Simulation summary

| Formula | Space group | observed | Method | Remark | Result |
|---|---|---|---|---|---|
| YNi3ZnAl | P-62m | - | DFT (r2SCAN) | - | mean surface energy of the equilibrium shape 1.786 J/m²; flatness of the equilibrium shape 1; elongation of the equilibrium shape 1.03; sphericity of the equilibrium shape 0.97; formation energy of a 5 nm particle -0.297 eV per atom |
| Rb2AuCd | Cmcm | - | r²SCAN+rVV10 | - | mean surface energy of the equilibrium shape 0.23 J/m²; share of the equilibrium shape on its main form of face 38 %; flatness of the equilibrium shape 1.027; elongation of the equilibrium shape 1.23; sphericity of the equilibrium shape 0.92; formation energy of a 5 nm particle -0.066 eV per atom |
| cubic Ca2MgAl | #225 | - | r²SCAN+rVV10 | - | mean surface energy of the equilibrium shape 0.831 J/m²; share of the equilibrium shape on its main form of face 39 %; flatness of the equilibrium shape 1; elongation of the equilibrium shape 1; sphericity of the equilibrium shape 0.97; formation energy of a 5 nm particle 0.006 eV per atom |
| Ti2ZnN | P63/mmc | - | DFT (r2SCAN) | - | mean surface energy of the equilibrium shape 1.944 J/m²; share of the equilibrium shape on its main form of face 46 %; flatness of the equilibrium shape 1; elongation of the equilibrium shape 1.15; sphericity of the equilibrium shape 0.94; formation energy of a 5 nm particle -0.937 eV per atom |
| tetragonal Hf5IrAl2 | #140 | - | DFT (r2SCAN) | - | mean surface energy of the equilibrium shape 1.907 J/m²; share of the equilibrium shape on its main form of face 27 %; flatness of the equilibrium shape 1; elongation of the equilibrium shape 1.01; sphericity of the equilibrium shape 0.98; formation energy of a 5 nm particle -0.164 eV per atom |
| tetragonal Fe2Co2Al | #139 | - | DFT (r2SCAN) | - | mean surface energy of the equilibrium shape 2.51 J/m²; flatness of the equilibrium shape 1; elongation of the equilibrium shape 1.016; sphericity of the equilibrium shape 0.95; formation energy of a 5 nm particle -0.063 eV per atom |
| hexagonal Ti4GaN2 | #194 | - | DFT (r2SCAN) | - | mean surface energy of the equilibrium shape 2.025 J/m²; share of the equilibrium shape on its main form of face 60 %; flatness of the equilibrium shape 1; elongation of the equilibrium shape 1.21; sphericity of the equilibrium shape 0.92; formation energy of a 5 nm particle -1.136 eV per atom |
| triclinic SbTe2Se6 | #2 | - | r²SCAN+rVV10 | - | mean surface energy of the equilibrium shape 0.208 J/m²; share of the equilibrium shape on its main form of face 30 %; flatness of the equilibrium shape 1.18; elongation of the equilibrium shape 1.91; sphericity of the equilibrium shape 0.83; formation energy of a 5 nm particle 0.037 eV per atom |
| hcp Zr | - | mean surface energy = 1.9 J/m² (α (hcp)) | DFT (r2SCAN) | - | mean surface energy of the equilibrium shape 1.797 J/m²; share of the equilibrium shape on its main form of face 34 %; flatness of the equilibrium shape 1; elongation of the equilibrium shape 1.06; sphericity of the equilibrium shape 0.98; formation energy of a 5 nm particle 0.335 eV per atom |
| ScHf3Si4 | Pmm2 | - | r²SCAN+rVV10 | - | mean surface energy of the equilibrium shape 1.92 J/m²; share of the equilibrium shape on its main form of face 53 %; flatness of the equilibrium shape 1.072; elongation of the equilibrium shape 1.11; sphericity of the equilibrium shape 0.91; formation energy of a 5 nm particle -0.605 eV per atom |
| orthorhombic Sr2CaRh | #62 | - | DFT (r2SCAN) | - | mean surface energy of the equilibrium shape 0.51 J/m²; share of the equilibrium shape on its main form of face 24.5 %; flatness of the equilibrium shape 1.11; elongation of the equilibrium shape 1.13; sphericity of the equilibrium shape 0.95; formation energy of a 5 nm particle -0.078 eV per atom |
| orthorhombic ZrGe2O6 | #60 | - | DFT (r2SCAN) | - | mean surface energy of the equilibrium shape 1.32 J/m²; share of the equilibrium shape on its main form of face 63 %; flatness of the equilibrium shape 1.05; elongation of the equilibrium shape 1.02; sphericity of the equilibrium shape 0.93; formation energy of a 5 nm particle -2.333 eV per atom |
| tetragonal AcHgBi2 | #129 | - | r²SCAN+rVV10 | - | mean surface energy of the equilibrium shape 0.59 J/m²; share of the equilibrium shape on its main form of face 35 %; flatness of the equilibrium shape 1; elongation of the equilibrium shape 1.11; sphericity of the equilibrium shape 0.95; formation energy of a 5 nm particle -0.490 eV per atom |
| alpha-Co2Si | - | - | DFT (PBEsol) | - | mean surface energy of the equilibrium shape 2.606 J/m²; share of the equilibrium shape on its main form of face 29 %; flatness of the equilibrium shape 1; elongation of the equilibrium shape 1.03; sphericity of the equilibrium shape 0.94; formation energy of a 5 nm particle -0.324 eV per atom |
| monoclinic Sc2NiGe | #11 | - | r²SCAN+rVV10 | - | mean surface energy of the equilibrium shape 1.443 J/m²; share of the equilibrium shape on its main form of face 29 %; flatness of the equilibrium shape 1.03; elongation of the equilibrium shape 1.09; sphericity of the equilibrium shape 0.91; formation energy of a 5 nm particle -0.410 eV per atom |
| monoclinic Pt2Cu | #12 | - | DFT (r2SCAN) | - | mean surface energy of the equilibrium shape 1.786 J/m²; flatness of the equilibrium shape 1.01; elongation of the equilibrium shape 1.01; sphericity of the equilibrium shape 0.92; formation energy of a 5 nm particle 0.064 eV per atom |
| Hf2Al4C5 | P63mc | - | DFT (r2SCAN) | - | mean surface energy of the equilibrium shape 1.57 J/m²; share of the equilibrium shape on its main form of face 56 %; flatness of the equilibrium shape 1.414; elongation of the equilibrium shape 1; sphericity of the equilibrium shape 0.83; formation energy of a 5 nm particle -0.354 eV per atom |
| tetragonal Nb5In2 | #139 | - | r²SCAN+rVV10 | - | mean surface energy of the equilibrium shape 2.20 J/m²; share of the equilibrium shape on its main form of face 22.7 %; flatness of the equilibrium shape 1.12; elongation of the equilibrium shape 1; sphericity of the equilibrium shape 0.95; formation energy of a 5 nm particle 0.249 eV per atom |
| cubic Fe4Co8Ga3Si | #221 | - | DFT (r2SCAN) | - | mean surface energy of the equilibrium shape 2.397 J/m²; flatness of the equilibrium shape 1; elongation of the equilibrium shape 1; sphericity of the equilibrium shape 0.95; formation energy of a 5 nm particle -0.095 eV per atom |
| Gd2AgSi3 | Fddd | - | r²SCAN+rVV10 | - | mean surface energy of the equilibrium shape 1.41 J/m²; flatness of the equilibrium shape 1.06; elongation of the equilibrium shape 1.06; sphericity of the equilibrium shape 0.95; formation energy of a 5 nm particle -0.453 eV per atom |
| orthorhombic NaTiO(BO3) | #62 | - | DFT (r2SCAN) | with most of the surface rearranged | mean surface energy of the equilibrium shape 0.403 J/m²; share of the equilibrium shape on its main form of face 93 %; flatness of the equilibrium shape 1.76; elongation of the equilibrium shape 1.3; sphericity of the equilibrium shape 0.78; formation energy of a 5 nm particle -2.710 eV per atom |
| hematite (Fe2O3) | - | mean surface energy = 1.357 J/m² (haematite, surface free energy in vacuo) | DFT (r2SCAN) | - | mean surface energy of the equilibrium shape 1.302 J/m²; share of the equilibrium shape on its main form of face 39 %; flatness of the equilibrium shape 1; elongation of the equilibrium shape 1.01; sphericity of the equilibrium shape 0.96; formation energy of a 5 nm particle -1.586 eV per atom |
| rhombohedral Fe5Zn3 | #166 | - | DFT (r2SCAN) | - | mean surface energy of the equilibrium shape 1.937 J/m²; flatness of the equilibrium shape 1.04; elongation of the equilibrium shape 1; sphericity of the equilibrium shape 0.97; formation energy of a 5 nm particle 0.225 eV per atom |
| monoclinic Ge5Te6 | #12 | - | r²SCAN+rVV10 | - | mean surface energy of the equilibrium shape 0.35 J/m²; share of the equilibrium shape on its main form of face 24 %; flatness of the equilibrium shape 1.01; elongation of the equilibrium shape 1.08; sphericity of the equilibrium shape 0.945; formation energy of a 5 nm particle 0.065 eV per atom |
| Pr2Ir3Al | P63/mmc | - | DFT (r2SCAN) | - | mean surface energy of the equilibrium shape 1.55 J/m²; share of the equilibrium shape on its main form of face 39 %; flatness of the equilibrium shape 1.09; elongation of the equilibrium shape 1; sphericity of the equilibrium shape 0.96; formation energy of a 5 nm particle -0.598 eV per atom |
| trigonal Ti3Tc2Zn | #164 | - | r²SCAN+rVV10 | - | mean surface energy of the equilibrium shape 2.72 J/m²; flatness of the equilibrium shape 1.043; elongation of the equilibrium shape 1; sphericity of the equilibrium shape 0.97; formation energy of a 5 nm particle -0.175 eV per atom |
| monoclinic Zr3Se3S | #8 | - | r²SCAN+rVV10 | - | mean surface energy of the equilibrium shape 0.74 J/m²; share of the equilibrium shape on its main form of face 44 %; flatness of the equilibrium shape 1.496; elongation of the equilibrium shape 1.17; sphericity of the equilibrium shape 0.84; formation energy of a 5 nm particle -1.451 eV per atom |
| tetragonal CaAlBi | #139 | - | r²SCAN+rVV10 | with most of the surface rearranged | mean surface energy of the equilibrium shape 0.49 J/m²; flatness of the equilibrium shape 1; elongation of the equilibrium shape 1.02 |
| tetragonal Bi4O4Se3 | #123 | - | r²SCAN+rVV10 | - | mean surface energy of the equilibrium shape 0.61 J/m²; share of the equilibrium shape on its main form of face 44 %; flatness of the equilibrium shape 1.01; elongation of the equilibrium shape 1; sphericity of the equilibrium shape 0.96; formation energy of a 5 nm particle -0.891 eV per atom |
| orthorhombic Y3Ni4As4 | #71 | - | DFT (r2SCAN) | - | mean surface energy of the equilibrium shape 0.933 J/m²; share of the equilibrium shape on its main form of face 53 %; flatness of the equilibrium shape 1.13; elongation of the equilibrium shape 1.25; sphericity of the equilibrium shape 0.88; formation energy of a 5 nm particle -0.851 eV per atom |
| orthorhombic Sr2Y2O5 | #63 | - | DFT (r2SCAN) | - | mean surface energy of the equilibrium shape 1.02 J/m²; share of the equilibrium shape on its main form of face 45 %; flatness of the equilibrium shape 1.06; elongation of the equilibrium shape 1.098; sphericity of the equilibrium shape 0.90; formation energy of a 5 nm particle -3.308 eV per atom |
| body-centered cubic Mo | - | mean surface energy = 1.96 J/m² (at melting point) | DFT (r2SCAN) | - | mean surface energy of the equilibrium shape 3.12 J/m²; share of the equilibrium shape on its main form of face 49.8 %; flatness of the equilibrium shape 1; elongation of the equilibrium shape 1; sphericity of the equilibrium shape 0.97; formation energy of a 5 nm particle 0.379 eV per atom |